zinc-blende aluminum antimonide(110) surface, 6.5 Å film
functional: HSEsol
electron affinity: 5.03 eV
experimental value: electron affinity = 3.6 eV (single crystal, (110) face, 300 K)